Computed values

GaPtV4 in Cmc2_1, No. 36 was studied in r2SCAN, where its main component V_zz of the EFG tensor at Ga equals -4.00 ×10²¹ V/m², its quadrupole asymmetry parameter for gallium equals 0.30, its modulus of the gallium nuclear quadrupole coupling e²Qq/h equals 16.6 MHz and its highest Ga NQR frequency equals 8.40 MHz. Within r2SCAN, Li4YbB2O6 in Pnnm, No. 58 is found to have an avg. Bader vol. (Li) of 3.0 Å3, an avg. Bader vol. (Yb) of 14.5 Å3, an avg. Bader vol. (B) of 1.7 Å3 and an avg. Bader vol. (O) of 16.7 Å3. HgPbCsBr5 in C2/c, No. 15 was studied in r2SCAN+rVV10, where its NN Hg–Br separation equals 2.62 Å, its NN Pb–Br separation equals 2.91 Å and its NN Cs–Br separation equals 3.51 Å. C3H6KO7P in P212121 was studied in r2SCAN + spin-orbit coupling, where its hole-band spin splitting equals 0.00 meV and its conduction-band spin splitting equals 0.00 meV. Within r2SCAN, Al4Au3AgBa2 in P-4m2, No. 115 is found to have an Im ε_inter at ħω = 3 eV of 6.6 and an Im ε_inter at ħω = 5 eV of 6.1. Within r2SCAN+rVV10, Pt2NbSe3 in P2_1/m, No. 11 is found to have an unscreened Drude plasma frequency ħω_p of 2.39 eV, a lowest principal unscreened plasma frequency of 1.14 eV, a lowest plasmon excitation energy of 19.31 eV, an opaque-surface solar absorptance α_sol of 57 %, a luminous transmittance of a 10 nm thick film of 29 % and a width of the hyperbolic region of 0.04 eV. Within r2SCAN+rVV10, Sn2Se3 in Cc is found to have a NN Sn–Se separation of 2.51 Å. Within r2SCAN, Sn4Mg in I4/mmm, No. 139 is found to have a plasma frequency ω_p of 5.60 eV, a v_F,rms of 12.9 ×10⁵ m/s, a ρ_0λ product of 21.9 ×10⁻¹⁶ Ω m², a minimum plasma frequency of 3.11 eV, a ħω_p (max) of 8.65 eV and a ρ × λ (best axis) of 10.3 ×10⁻¹⁶ Ω m².